Q: What does r²SCAN give for LiSr2BiO (P4/mmm, no. 123) (remark: doubtful: the gap is so narrow that the bands may be inverted)?
A: The mean electron mass is 0.15 m_e.

Q: What does GW (G0W0@r2SCAN) give for K2Na2GeO4 (C2/m, no. 12)?
A: The computed smallest direct gap is 2.293 eV.

Task: estimate the MACE-MPA-0 (machine-learned potential) result for Hg2Pd3 (C2/m, no. 12) (remark: without LO-TO splitting).
Answer: top optical phonon 146 cm-1

Q: What does RPA@r2SCAN give for CaGaN (P4/mmm, no. 123)?
A: The energy of formation is -0.45 eV/atom.

Q: What does GFN1-xTB (tight binding) give for B2NP (P3m1) (at 4 GPa)?
A: The volume is 8.8 Å³/atom.

Q: What does vdW-DF3-opt2 give for K2Pt3Se4 (Fmmm, no. 69) (remark: doubtful: it relaxed to a cell whose proportions differ from the given one's by over 8%)?
A: The energy of formation is -0.63 eV/atom.

Q: What does GGA-PBEsol give for TiNiCuIn (F-43m, no. 216)?
A: The bulk modulus is 152 GPa.

Task: estimate the DSH result for NaLuO2 (P63/mmc, no. 194) (at 4 GPa).
Answer: computed smallest direct gap 7.390 eV